Computed values

methylated a-SiO2 representing SiOCH, with surface densities of 2.8 nm⁻² for Si-CH3 and 1.4 nm⁻² for OH, reaction Si(OH)(OtBu)3 → C12H27O4Si* + H* (by O-H scission, opening one of the surface's Si-O bonds; Si(OH)(OtBu)3 = tris(tert-butoxy)(hydroxy)silane), 10 Pa gas pressure, 1.45 nm² cell
functional: transition-state theory on HSE06-D3(BJ)//r²SCAN+rVV10
remark: r2SCAN+rVV10 missed its lab check on sticking probabilities; a lower path may exist; one patch of a glass that a learned potential made; the slab may have a lower form; with estimated vibrations
log10(net TOF / s⁻¹) at 150 °C, without competing reactions: -8.4
log10(net TOF / s⁻¹) at 250 °C, without competing reactions: -7.6
log10(net TOF / s⁻¹) at 350 °C, without competing reactions: -7.1
log10(net TOF / s⁻¹) at 450 °C, without competing reactions: -6.7

W (110), bare, reaction Hf(NMe2)4 → C8H23HfN4* + H* (by C-H scission; Hf(NMe2)4 = tetrakis(dimethylamido)hafnium) at a full inhibitor layer of pyrrole (bound by pyrrole → C4H4N* + ½ H2; 4.7 per nm²), 10 Pa gas pressure, 1.48 nm² cell
functional: transition-state theory on rev-vdW-DF2//r²SCAN+rVV10
remark: not checked against measurements; a product has no bond to the surface, and might desorb; an unconfirmed saddle; assumes that the H is carried off; with estimated vibrations
log10(net TOF / s⁻¹) at 150 °C, without competing reactions: -18.7
log10(net TOF / s⁻¹) at 250 °C, without competing reactions: -16.4
log10(net TOF / s⁻¹) at 350 °C, without competing reactions: -14.9

Ru (0001), bare, reaction [C4H10O3P]* + MoCl5 → Cl* + [C4H10O3P]MoCl4* at a full inhibitor layer of butylphosphonic acid (bound by BuPO3H2 → PC4H10O3* + ½ H2; 5.7 per nm²), less one molecule per cell,, 10 Pa gas pressure, 1.57 nm² cell
functional: transition-state theory on rev-vdW-DF2//r²SCAN+rVV10
remark: not checked against measurements; each molecule is taken to wait as the bound ion; from a constrained structure, not a true saddle; includes a rearrangement of the surface; other bonds change too; the adsorbed precursor is ionized, so this holds only at about one per cell; the reference layer relaxed to a lower form; the top may be a constrained point on the way into the layer; with estimated vibrations
log10(net TOF / s⁻¹) at 250 °C, without competing reactions: 0.0
log10(net TOF / s⁻¹) at 400 °C, without competing reactions: 1.4
log10(net TOF / s⁻¹) at 550 °C, without competing reactions: 1.0

amorphous Si3N4 with 4.3 NH2 and 4.3 NH per nm², reaction N-H* + MoO2Cl2 → N-MoO2Cl* + HCl at a full inhibitor layer of phenol (bound by phenol → C6H5O* + H*; 1.7 per nm²), less one molecule per cell,, 1.16 nm² cell, gas at 10 Pa
functional: transition-state theory on optB88-vdW//r²SCAN+rVV10
remark: not checked against measurements; its edge-sharing tetrahedra may be unusually reactive; one patch of a glass that a learned potential made; the slab has a lower form; with estimated vibrations
log10(net TOF / s⁻¹) at 250 °C, without competing reactions: 3.4
log10(net TOF / s⁻¹) at 400 °C, without competing reactions: 2.4
log10(net TOF / s⁻¹) at 550 °C, without competing reactions: 1.7

amorphous Al2O3 with 7.2 OH/nm², reaction [C4H9O3P]H* + MoCl5 → [C4H9O3P]MoCl4* + HCl at a full inhibitor layer of butylphosphonic acid (bound by BuPO3H2 + OH* → PC4H10O3* + H2O; 5.4 per nm²), 10 Pa gas pressure, 1.11 nm² cell
functional: transition-state theory on r²SCAN+rVV10
remark: not checked against measurements; a chelated product may be lower; from a constrained structure, not a true saddle; one patch of a glass that a learned potential made; the reference layer relaxed to a lower form; the slab has a lower form; the true top may be higher; with estimated vibrations
log10(net TOF / s⁻¹) at 250 °C, without competing reactions: -13.7
log10(net TOF / s⁻¹) at 400 °C, without competing reactions: -11.2
log10(net TOF / s⁻¹) at 550 °C, without competing reactions: -9.6

HfO2 (amorphous, bare surface), reaction [C4H9S]* + MoO2Cl2 → Cl* + [C4H9S]MoO2Cl at a full inhibitor layer of butanethiol (bound by BuSH → C4H9S* + H*; 0.8 per nm²), 10 Pa gas pressure, 1.19 nm² cell
functional: transition-state theory on r²SCAN+rVV10
remark: not checked against measurements; an unconfirmed saddle; in the adsorbed product the ligand only bridges to the surface; one patch of a glass that a learned potential made; with estimated vibrations
log10(net TOF / s⁻¹) at 250 °C, without competing reactions: -0.7
log10(net TOF / s⁻¹) at 400 °C, without competing reactions: 2.7
log10(net TOF / s⁻¹) at 550 °C, without competing reactions: 4.0

Cu (111), bare, reaction HfCl4 → HfCl3* + Cl* at a full inhibitor layer of 1,2,4-triazole (bound by triazole → C2H2N3* + ½ H2; 5.4 per nm²), less one molecule per cell,, 10 Pa gas pressure, 1.48 nm² cell
functional: transition-state theory on rev-vdW-DF2//r²SCAN+rVV10
remark: not checked against measurements; the inhibitors move aside, over an unknown barrier; the product can fall back, so it assumes a further step that takes 1 s; with estimated vibrations
log10(net TOF / s⁻¹) at 150 °C, without competing reactions: -0.3
log10(net TOF / s⁻¹) at 250 °C, without competing reactions: -0.2
log10(net TOF / s⁻¹) at 350 °C, without competing reactions: -1.4